DFT results

When an isolated 1.17 nm thick (001) slab of tetragonal TaAs (No. 109) (8 atomic planes, different top and bottom terminations (top: Ta), ordered array of 8.4 O adatoms per nm² on the upper surface, at 300 K, current flow in the poorer-conducting in-plane ⟨100⟩ direction) is calculated with RPBE on rescaled r2SCAN geometries (remark: not checked against measurements; for the clean film: a lower magnetic state may have been missed), the ballistic conductance normalized to the clean-film value in the same crystallographic direction is 0.877.